DFT results

Ba<sub>2</sub>Sr<sub>3</sub>(BO<sub>3</sub>)<sub>3</sub>Cl (C222<sub>1</sub>) / G₀W₀@r2SCAN (with r2SCAN's spin-orbit coupling added) / calculated least direct gap by G0W0 with spin-orbit coupling: 6.66 eV / calculated excess of the least direct gap over the band gap by G0W0 with spin-orbit coupling: 0.08 eV
bismuth oxide Bi<sub>4</sub>O<sub>7</sub> (P-1) / G₀W₀@r2SCAN (with r2SCAN's spin-orbit coupling added) / calculated least direct gap by G0W0 with spin-orbit coupling: 2.48 eV / calculated excess of the least direct gap over the band gap by G0W0 with spin-orbit coupling: 0.15 eV